DFT results

Formula & Space group & Method & Remark & Formation energy [eV/atom] \\
\hline
tetragonal Sc$_9$ZrIn$_2$ & P4/mmm, #123 & revTPSS & doubtful: it includes the strain energy of another functional's geometry & -0.20 \\
RbZnAuTe2 & Cmme & BLYP+D3(BJ) & doubtful: it includes the strain energy of another functional's geometry & -0.45 \\
hexagonal Ni$_6$Zn$_2$Ge & P-62m, #189 & hybrid DFT (HSE06) & doubtful: it includes the strain energy of another functional's geometry & -0.10 \\
Sr2HfBiO6 & P21/c & r²SCAN+rVV10 & - & -2.83 \\
ilmenite-type MgSnO$_3$ & - & vdW-DF-C09 & - & -2.28 \\
tetragonal Rh$_4$Zn$_3$Sb & I4/mmm, #139 & hybrid DFT (HSE06) & doubtful: it includes the strain energy of another functional's geometry & -0.68 \\
monoclinic Ta$_2$NbW$_2$Mo$_4$ & C2/m, #12 & vdW-DF-cx & doubtful: it includes the strain energy of another functional's geometry & -0.13 \\
CaTaNO2 & Pmc21 & AM05 & - & -2.51 \\
tetragonal RuNbO$_4$ & P-42$_1$m, #113 & DFT (r2SCAN) & - & -2.12 \\
ZrOTe & P4/nmm & rVV10 & - & -2.21 \\
tetragonal K$_2$TeI$_4$ & I4/mmm, #139 & SCAN & doubtful: it includes the strain energy of another functional's geometry & -1.15 \\
orthorhombic RbBa$_2$TaO$_5$ & Immm, #71 & MACE-MPA-0+D3(BJ) (machine-learned potential) & - & -2.86 \\
rhombohedral ScAlInGaO$_6$ & R3, #146 & SevenNet-0 (machine-learned potential) & - & -2.48 \\
triclinic Hf$_{12}$Te$_3$S & P1, #1 & optPBE-vdW & - & -0.38 \\
orthorhombic Nb$_2$AsP & Imm2, #44 & rMS-RPBEl & doubtful: it includes the strain energy of another functional's geometry & -0.86 \\
rhombohedral Ba$_3$MoWO$_9$ & R3c, #161 & GAM & doubtful: it includes the strain energy of another functional's geometry & -2.23 \\